First-principles data

| Formula | Case | Method | Remark | Result |
|---|---|---|---|---|
| gaseous SiCl3 | - | ωB97M-V//ωB97X-D3(BJ) | - | ground-state spin multiplicity 2 |
| low-density amorphous structure of InGaZnO4 at 4.75 grams per cubic centimetre | In atom (bonded to 5 O; 3.65 Å from the defect) at interstitial H (charge +1; as a hydroxyl; nearest metals Ga at 2.6 Å, In at 2.8 Å, Ga at 2.9 Å, Zn at 3.0 Å and Zn at 3.4 Å) | LAK on r2SCAN geometries | such values missed their lab check, which had only other elements; a learned potential made the glass; the sign means little, as η is near 1 | quadrupole coupling C_Q of ¹¹⁵In 265 MHz |